According to DD-r2SCANH, Cs3TaS2Se2 in Fmm2 (-2% biaxial strain in the (001) plane) has a calculated direct band gap of 4.573 eV.